* Ba₂Hg₃Pd₇O₁₄ (C2/m, #12): r2SCAN ρλ figure of merit along the worst transport axis 518 ×10⁻¹⁶ Ω m², current spin polarisation P 17 %
* Ba₃Ga₅ (Cmcm, #63): r2SCAN Im ε_inter at ħω = 3 eV 14, Im ε_inter at ħω = 5 eV 5.5
* Na₂CuPd₂O₆ (C2/m, #12): r2SCAN atomic volume 11.8 Å³/atom
* Pr2NiZrO6 (P21/c): r²SCAN+U number of 2p electrons per oxygen atom in filled states 5.0, mean energy of the filled oxygen 2p states measured from the valence band edge -2.13 eV
* K₂CaSi₂O₅(CO₃) (P6₃22, #182): r2SCAN number of 2p electrons per oxygen atom in filled states 5.1, mean energy of the filled oxygen 2p states measured from the valence band edge -3.32 eV
* Tm₆SeO₁₂ (R3̄, #148): r2SCAN mn* parallel to the (001) plane 0.90 m₀, electron effective mass along [001] 1.3 m₀
* ThPt₂Ge₂ (P4/nmm, #129): r2SCAN free-carrier plasma energy without interband screening 4.23 eV, lowest bare plasma energy over all polarisations 3.03 eV, lowest plasmon excitation energy 16.12 eV, percentage of solar radiation absorbed by an opaque slab 47 %, daylight transmittance of a 10 nm film 29 %, hyperbolic bandwidth 0.00 eV
* TcBr₃Cl (Cc, #9): r²SCAN+rVV10 shifted to the HSE06 gap long-wavelength refractive index 2.33, electronic part of the relative permittivity (εel) 5.44, refractive index at 589 nm 2.60, long-wavelength refractive-index anisotropy 0.093, 589 nm birefringence 0.115, absorption threshold for vertical transitions at α = 1 μm⁻¹ 2.45 eV